First-principles data

HSE run on Ca3Ag2Zn in Cmmm, (100) surface, 12.8 Å film finished: mean density of states in a window of roughly ±0.2 eV centred on E_F = 0.692 states/eV per atom
r²SCAN run on Zr2AuC in Cmcm, (001) surface, 7.0 Å film finished: mean density of states in a window of roughly ±0.2 eV centred on E_F = 0.844 states/eV per atom
r2SCAN+rVV10 run on Sc₃Pd₂Ni (101̄0) surface in P3̄m1, d_slab = 3.9 Å finished: mean density of states in a window of roughly ±0.2 eV centred on E_F = 0.672 states/eV per atom
r²SCAN run on Hf3Zn2In, (101) film, about 12 Å thick ({301} on the underlying tetragonal axes), with Al for the outermost Zn finished: mean density of states in a window of roughly ±0.2 eV centred on E_F = 0.876 states/eV per atom
GGA-PBEsol run on BaLa₂Co (112̄0) surface in R3̄m, d_slab = 6.0 Å finished: mean density of states in a window of roughly ±0.2 eV centred on E_F = 1.261 states/eV per atom
DFT-LDA run on AgCuAl (100) surface in I4mm, d_slab = 4.7 Å finished: mean density of states in a window of roughly ±0.2 eV centred on E_F = 0.314 states/eV per atom
GGA-PBEsol run on bct tin (001) surface in I4/mmm, d_slab = 6.7 Å (remark: doubtful) finished: mean density of states in a window of roughly ±0.2 eV centred on E_F = 0.463 states/eV per atom
HISS run on Ag₃CuAl₂, (110)-oriented film, film thickness ~9 Å, plane indexed on the ordered lattice (remark: doubtful) finished: mean density of states in a window of roughly ±0.2 eV centred on E_F = 0.236 states/eV per atom
LDA (VWN) run on Cu3Zn in Pm-3m finished: mean density of states in a window of roughly ±0.2 eV centred on E_F = 0.291 states/eV per atom, mean Fermi velocity ⟨v_F⟩ = 10.63 10⁵ m/s
DFT-LDA run on V₂HfMoO₈ (010) surface in Cmm2, d_slab = 10.0 Å finished: mean density of states in a window of roughly ±0.2 eV centred on E_F = 0.580 states/eV per atom, spin polarization P close to the Fermi level = 49.92 %, maximum spin magnetic moment on a single atom = 1.374 μ_B
r2SCAN+SOC run on YAu2 in I4/mmm finished: mean density of states in a window of roughly ±0.2 eV centred on E_F = 0.353 states/eV per atom, mean Fermi velocity ⟨v_F⟩ = 6.558 10⁵ m/s
HSE run on Ba₂Cu₄Zn₅ (001) surface in C2/m, d_slab = 6.2 Å (remark: doubtful) finished: mean density of states in a window of roughly ±0.2 eV centred on E_F = 0.505 states/eV per atom
r²SCAN run on Co₂NiAl₄ (112̄0) surface in R3m, d_slab = 5.4 Å finished: mean density of states in a window of roughly ±0.2 eV centred on E_F = 0.454 states/eV per atom, spin polarization P close to the Fermi level = -7.00 %, maximum spin magnetic moment on a single atom = 1.743 μ_B
HSEsol run on TaPt₂ (001) surface in I4/mmm, d_slab = 16.8 Å finished: mean density of states in a window of roughly ±0.2 eV centred on E_F = 0.344 states/eV per atom
HSE12s run on Zr₂W₂C₃ in R3̄m finished: mean density of states in a window of roughly ±0.2 eV centred on E_F = 0.281 states/eV per atom
HSE run on Zr3TiVN5 in Imm2 (remark: not the ground state) finished: mean density of states in a window of roughly ±0.2 eV centred on E_F = 0.231 states/eV per atom, spin polarization P close to the Fermi level = -6.69 %, maximum spin magnetic moment on a single atom = 2.141 μ_B
r²SCAN run on ZrIr₄Sn₆, (001)-oriented film, thickness t ≈ 10 Å (ordered-cell indices), Pb substitution at the outermost Sn sites finished: mean density of states in a window of roughly ±0.2 eV centred on E_F = 0.464 states/eV per atom
HSE run on LaPd₂Sn₂ (110) surface in C2/m, d_slab = 13.0 Å finished: mean density of states in a window of roughly ±0.2 eV centred on E_F = 0.395 states/eV per atom
GGA-PBEsol run on BaSrAl2 in Cmcm, (110) surface, 4.4 Å film finished: mean density of states in a window of roughly ±0.2 eV centred on E_F = 0.785 states/eV per atom
r2SCAN+SOC run on TiTaW₄ in Cmmm finished: mean density of states in a window of roughly ±0.2 eV centred on E_F = 0.635 states/eV per atom
GGA-PBEsol run on BaMgAu, (101)-oriented film, thickness t ≈ 12 Å (ordered-cell indices), Ge substitution at the outermost Au sites finished: mean density of states in a window of roughly ±0.2 eV centred on E_F = 0.693 states/eV per atom
HSE run on WC-type hafnium monosulfide (112̄0) surface, d_slab = 10.1 Å finished: mean density of states in a window of roughly ±0.2 eV centred on E_F = 0.505 states/eV per atom
PBEsol+SOC run on Mn₃Co₅Ni₂ in P4/mmm (remark: not the ground state) finished: mean density of states in a window of roughly ±0.2 eV centred on E_F = 1.382 states/eV per atom, maximum spin magnetic moment on a single atom = 1.659 μ_B, magnitude of the largest atomic orbital magnetic moment = 0.070 μ_B
rev-vdW-DF2 run on Sr₃ZnIn (001) surface in Cmcm, d_slab = 8.5 Å finished: mean density of states in a window of roughly ±0.2 eV centred on E_F = 0.823 states/eV per atom